Simulation summary

- PdTeSe (P3m1): MACE-MPA-0 (machine-learned potential) (remark: doubtful: it includes the strain energy of another functional's geometry) heat of formation -0.32 eV atom⁻¹